First-principles data

| Compound | Symmetry | Case | Theory | Remark | Result |
|---|---|---|---|---|---|
| Ca5S4Se | C2/m | +1.5% shear strain between [001] and [010] | PET-OMat-S (machine-learned potential) | - | strain energy E_s 0.697 meV per atom; shear stress 0.623 GPa |
| MgPbSSe | P-6m2, hexagonal | -0.8% biaxial strain in the (0001) plane | PET-MAD-S 1.6+D3(BJ) (machine-learned potential) | - | strain energy E_s 1.079 meV per atom; direction-averaged in-plane stress σ_ip (positive for tension) -0.939 GPa |
| hcp Mg | P63/mmc, hexagonal | +3% biaxial strain in the (0001) plane | DFT (r2SCAN) | doubtful: the k-mesh, or the interpolation on it, may be too coarse | strain energy E_s 11.11 meV per atom; direction-averaged in-plane stress σ_ip (positive for tension) 2.615 GPa |
| cubic perovskite KNbO3 | - | -1% uniaxial strain along [001] | MACE-MPA-0 (machine-learned potential) | - | strain energy E_s 1.349 meV per atom; σ (uniaxial, tension positive) -3.285 GPa |
| Pd2AuAgSn4 | P-3m1 | +1% uniaxial strain along [0001] | PET-OMat-S (machine-learned potential) | - | strain energy E_s 0.350 meV per atom; σ (uniaxial, tension positive) 0.445 GPa |
| Ti3Co2PtSi3 | Cm, monoclinic | +3% uniaxial strain along [001], other dimensions held | CHGNet 0.3.0 (machine-learned potential) | - | strain energy E_s 8.035 meV per atom; σ (uniaxial, tension positive) 5.470 GPa |
| Tl2Ni3Se4 | Fmmm, orthorhombic | +3.6% shear strain between [010] and [100] | BEEF-vdW | - | strain energy E_s 1.097 meV per atom; shear stress 0.423 GPa |
| AgZnGaSe3 | Cm, monoclinic | +0.5% uniaxial strain along [010] | DFT-PBEsol | - | strain energy E_s 0.107 meV per atom; σ (uniaxial, tension positive) 0.289 GPa; D(E) averaged from about 0.2 eV below to about 0.2 eV above E_F 0.036 states/eV per atom |
| Ga3Al3As2Sb4 | P3m1, trigonal | -2.4% biaxial strain in the (10-10) plane, other dimensions held | PET-OMat-S+D3(BJ) (machine-learned potential) | - | strain energy E_s 13.81 meV per atom; direction-averaged in-plane stress σ_ip (positive for tension) -3.567 GPa |
| Ni2AgCu5 | Pmm2 | -3% uniaxial strain along [100], other dimensions held | PET-OMat-S (machine-learned potential) | - | strain energy E_s 8.463 meV per atom; σ (uniaxial, tension positive) -7.795 GPa |
| MgZrPt4Ga2 | Amm2, orthorhombic | +3% biaxial strain in the (001) plane, other dimensions held | DFT (r2SCAN) | doubtful | strain energy E_s 31.80 meV per atom |
| γ-InSe | - | -1% uniaxial strain along [1-100] | r2SCAN+D3(BJ) | - | strain energy E_s 0.573 meV per atom; σ (uniaxial, tension positive) -0.602 GPa |
| C4H7BrINTe2 | Cc, monoclinic | -1% uniaxial strain along [001] | PET-OMat-S (machine-learned potential) | - | strain energy E_s 0.017 meV per atom; σ (uniaxial, tension positive) -0.059 GPa |
| CaCu5-type YCo5 | - | +0.5% uniaxial strain along [11-20] | PET-OMat-S (machine-learned potential) | - | strain energy E_s 0.148 meV per atom; σ (uniaxial, tension positive) 0.674 GPa |
| Mn5In | Cmmm, orthorhombic | +2% uniaxial strain along [010], other dimensions held | MACE-MPA-0 (machine-learned potential) | - | strain energy E_s 2.706 meV per atom; σ (uniaxial, tension positive) 3.205 GPa |
| Cu7Sn3 | C2/m | +3% uniaxial strain along [001], other dimensions held | PET-OMat-S (machine-learned potential) | - | strain energy E_s 4.222 meV per atom; σ (uniaxial, tension positive) 2.752 GPa |